{"compound": "LaMnCuGe2", "space_group": "P4/nmm", "method": "DFT-r2SCAN", "formation energy from the elements [eV atom⁻¹]": -0.6}
{"compound": "AgLaOTe", "space_group": "P4/nmm", "method": "DFT-r2SCAN", "magnetic moment [μB per atom]": 0.0}
{"compound": "w-AlN", "method": "DFT-HSE06", "calculated band gap [eV]": 5.6, "expt.": "band gap 6.23 eV (300 K)"}
{"compound": "CsIO3", "space_group": "R3m", "method": "r2SCAN, of the electrons alone, at long wavelengths", "refractive index": 1.786, "double refraction": 0.115}
{"compound": "β-Li3PO4", "method": "DFT-r2SCAN", "static dielectric constant κ": 5}
{"compound": "YCuOSe", "space_group": "P4/nmm", "method": "a calculation of effective masses (r2SCAN on HSE06+D3's structure, without spin-orbit coupling)", "⟨m_h*⟩ [m0]": 0.83, "m*_DOS,e [m0]": 0.32, "electron effective mass in the lightest direction [m0]": 0.28, "effective electron mass m_n* in the direction of largest mass [m0]": 0.46, "energy separation to the next conduction band at the CBM [eV]": 0.52, "density of states effective mass of holes m_dh [m0]": 2.25}
{"compound": "Zr4TlC3", "space_group": "R-3m", "method": "DFT-PBEsol", "resistivity of a square wire of width 8 nm at 300 K [μΩ cm]": 36.1}
{"compound": "K2PdBr6", "space_group": "R-3", "method": "DFT-HSE06", "calculated band gap [eV]": 1.4}
{"compound": "KB2F7", "space_group": "C2", "method": "r2SCAN+rVV10", "density [g/cm³]": 2.56, "atomization energy per atom [eV atom⁻¹]": 5.14}
{"compound": "Nb2In7C", "space_group": "R-3m", "system": "wavelength: 633, thickness: 10", "method": "PBEsol, from the optical spectrum", "conduction-electron plasma energy [eV]": 5.04}
{"compound": "MoPoO4(SeO3)", "space_group": "P3m1", "method": "the Bethe-Salpeter equation (on r2SCAN's bands)", "lowest singlet exciton binding energy from the Bethe–Salpeter equation [eV]": 0.588, "E(S_1) − E(T_1) [meV]": 567.2}
{"compound": "Cs2PtH6", "space_group": "Fm-3m", "method": "r2SCAN+D3", "formation energy from the elements [eV atom⁻¹]": -0.5}
{"compound": "NaBeP", "space_group": "P4/nmm", "method": "r2SCAN+rVV10", "orientation-averaged dn/dp [10⁻³ per GPa]": -0.51, "stress-optical constant C_max [per TPa]": 23.01, "maximum acousto-optic figure of merit M_2 for longitudinal waves [10⁻¹⁵ s³/kg]": 8.57, "maximum n⁷p²/(ρv) for Brillouin scattering [10⁻⁹ m² s/kg]": 568}
{"compound": "Au3InBi2", "space_group": "P3m1", "method": "r2SCAN with spin-orbit coupling", "r2SCAN mean spin splitting at E_F [meV]": 169}
{"compound": "TiBeB", "space_group": "P63/mmc", "method": "DFT-r2SCAN", "formation energy from the elements [eV atom⁻¹]": -0.6}
{"compound": "NaLa2FeO6", "space_group": "R-3", "method": "r2SCAN+U", "largest local moment [μB]": 2.68, "net magnetization [T]": 0.00, "energy of the lowest non-ferromagnetic order relative to the ferromagnetic state [meV per magnetic atom]": -4}